DFT results

| crystal | space group | system | functional | remark | surface energy [J/m^2] |
|---|---|---|---|---|---|
| TlHfS2Cl (001) | P2_1/m | 8.4 Å thick | PBEsol | - | 0.09 |
| Mg2Rh (010) | Cmcm | 13.6 Å thick | PBEsol | - | 1.29 |
| RbLiBr2 (100) | Immm | 8.5 Å thick | vdW-DF3-opt2 | doubtful: it includes the strain energy of another functional's geometry | 0.30 |
| Bi2InO4F (010) | C2/m | 6.8 Å thick | SevenNet-l3i5 (machine-learned potential) | - | 0.66 |
| SrAgTeF (100) | P4/nmm | 10.7 Å thick | OFR2 | doubtful: it includes the strain energy of another functional's geometry | 0.60 |
| Ce2O2S (11-20) | P-3m1 | 5.9 Å thick | PET-OMat-S (machine-learned potential) | - | 0.88 |
| ZrGa2Al3 (001) | C2/c | 15.6 Å thick | HSE06 | doubtful: it includes the strain energy of another functional's geometry | 0.79 |
| YSc4 (110) | I4/mmm | 9.3 Å thick | PBEsol | - | 1.18 |
| BaRh2Sn (10-10) | P6_3/mmc | 11.8 Å thick | PBEsol | - | 1.37 |
| Rh4Pt5 (100) | I4/mmm | 8.2 Å thick | r2SCAN+D3(BJ)-ATM | - | 2.64 |
| Li4CaSb2 | R-3m | (11-20) surface, 9.3 Å film | HSE06 | - | 0.58 |
| BaZn2AlGe (100) | I4mm | 13.3 Å thick | r2SCAN+SOC | - | 0.81 |
| V11Ir (001) | Immm | 12.5 Å thick | SevenNet-0 (machine-learned potential) | - | 2.55 |
| Cs2SCl4Br2 (100) | I4/mmm | 11.1 Å thick | PET-OMat-S (machine-learned potential) | - | 0.07 |
| Ga3AlPAs3 (11-20) | P3m1 | 4.0 Å thick | r2SCAN+D4 | - | 0.70 |
| Ag2CuZn3 (010) | Cmmm | 19.0 Å thick | PBEsol | - | 1.27 |